1. tetragonal Ba3TiS5(001) with a fcc Ag(100) overlayer: r2SCAN+rVV10 with HSE06 band edges (remark: this method failed a lab check: a barrier's change between two metals on one substrate) electron barrier 0.422 eV, hole barrier 1.78 eV
2. tetragonal La2O2Te(103) with a fcc Pt(110) overlayer: r2SCAN+rVV10 with HSE06 band edges (remark: this method failed a lab check: a barrier's change between two metals on one substrate) electron barrier 1.82 eV, hole barrier 0.800 eV